Simulation summary

In/GaP(110) interface by r²SCAN with HSE06 band edges (remark: this method failed a lab check: a barrier's change between two contacts on one III–V crystal; this method failed a lab check: a barrier's change between two nitrides or other such compounds on Si or Ge) => n-type Schottky barrier height 1.59 eV, p-type Schottky barrier height 0.64 eV [experimental value: In on GaP: Schottky barrier for holes = 1.04 eV ((110) face, laterally homogeneous, image-force corrected, I/V)]
ErAs/InAlP2(110) interface by r²SCAN with HSE06 band edges (remark: this method failed a lab check: a barrier's change between two contacts on one III–V crystal; this method failed a lab check: a barrier's change between two nitrides or other such compounds on Si or Ge; 4f levels left out) => n-type Schottky barrier height 1.22 eV, p-type Schottky barrier height 1.01 eV
PdS2 monolayer supported on Pt3Sn(111) by r²SCAN+rVV10 with HSE06 band edges (remark: this method failed a lab check: a barrier's change between two contacts, against spectra) => n-type Schottky barrier height 0.668 eV, p-type Schottky barrier height 1.569 eV
TiAl(101) (P4/mmm) contact to BAs(110) (F-43m) by r²SCAN+rVV10 with HSE06 band edges (remark: this method failed a lab check: a barrier's change between two metals on one substrate) => n-type Schottky barrier height 1.11 eV, p-type Schottky barrier height 0.64 eV
P63/mmc Dy(10-10) on Pbca HfO2(010) by r²SCAN+rVV10 with HSE06 band edges (remark: this method failed a lab check: a barrier's change between two metals on one substrate; 4f levels left out) => n-type Schottky barrier height 1.25 eV, p-type Schottky barrier height 4.76 eV
a-Pr0.9Sr0.1O1.45 on top of GaN by r²SCAN with hybrid band edges (remark: a learned potential made the glass; this method failed a lab check: barrier for electrons; 4f levels left out) => electron injection barrier 1.707 eV
HfB2/Ga2AsSb(001) interface by r²SCAN with HSE06 band edges (remark: this method failed a lab check: a barrier's change between two contacts on one III–V crystal; this method failed a lab check: a barrier's change between two nitrides or other such compounds on Si or Ge) => n-type Schottky barrier height 0.15 eV, p-type Schottky barrier height 0.27 eV
PtSi(101) (Pnma) contact to PrBr3(10-10) (P6_3/m) by r²SCAN+rVV10 with HSE06 band edges (remark: this method failed a lab check: a barrier's change between two metals on one substrate; 4f levels left out) => n-type Schottky barrier height 1.21 eV, p-type Schottky barrier height 3.10 eV